Calculated properties

gas-phase protolysis Pt(MeCp)(CH3)3 + CH3SH → Pt(CH3S)(MeCp)(CH3)2 + CH4
functional: ωB97M-V//ωB97X-D3(BJ)
remark: this method missed its lab check on activation energies
298 K activation enthalpy for the singlet channel measured from the separated-reactant asymptote: 140.8 kJ/mol

exchange reaction TaH(CH3)3Cl(g) + SiH4(g) → TaH2(CH3)3(g) + SiH3Cl(g)
functional: r²SCAN-D4//ωB97X-D3(BJ)
remark: not checked against measurements; the saddle lies below the separated products
298 K activation enthalpy for the singlet channel measured from the separated-reactant asymptote: 81.0 kJ/mol

gas-phase reaction BCl3 + CH3C(O)OH → BCl2OC(CH3)(O) + HCl
functional: r²SCAN-D4//ωB97X-D3(BJ)
remark: the same calculation in ωB97M-V missed its lab check on activation energies; the saddle lies below the separated products
298 K activation enthalpy for the singlet channel measured from the separated-reactant asymptote: -31.2 kJ/mol

gas-phase reaction SiBr4 + HN(CH3)2 → SiBr3N(CH3)2 + HBr
functional: PW6B95-D3(BJ)//ωB97X-D3(BJ)
remark: the same calculation in ωB97M-V missed its lab check on activation energies
298 K activation enthalpy for the singlet channel measured from the separated-reactant asymptote: 17.7 kJ/mol

gas-phase oxidative addition of CH3CH2I to the acetylacetonate complex Ir(C2H4)(acac), yielding the iodine-bearing product Ir(C2H4)(C2H5)(acac)I, acac: acetylacetonate
functional: PW6B95-D3(BJ)//ωB97X-D3(BJ)
remark: the same calculation in ωB97M-V missed its lab check on activation energies; backside and radical paths weren't searched
298 K activation enthalpy for the singlet channel measured from the separated-reactant asymptote: -51.3 kJ/mol

the gas-phase abstraction WOF4 + SiCl3 → WOF3 + SiCl3F
functional: r²SCAN-D4//ωB97X-D3(BJ)
remark: the same calculation in ωB97M-V missed its lab check on activation energies; strong spin-orbit coupling is left out
enthalpy of activation at 298 K (doublet pathway, from separated reactants): 13.9 kJ/mol

the gas-phase protolysis Mo(CH3O)2Cl3 + CH3OH → Mo(CH3O)3Cl2 + HCl
functional: ωB97M-V//ωB97X-D3(BJ)
remark: this method missed its lab check on activation energies; the saddle lies below the separated products
enthalpy of activation at 298 K (doublet pathway, from separated reactants): -16.4 kJ/mol

gas-phase reaction WO2Cl2 + H2O2 → WO2(OOH)Cl + HCl
functional: PBE0-D3(BJ)//ωB97X-D3(BJ)
remark: the same calculation in ωB97M-V missed its lab check on activation energies
298 K activation enthalpy for the singlet channel measured from the separated-reactant asymptote: 35.3 kJ/mol